Simulation summary

Task: estimate the HSE result for monoclinic aluminium monosulfide (P2/m).
Answer: calculated VBM–CBM gap 2.62 eV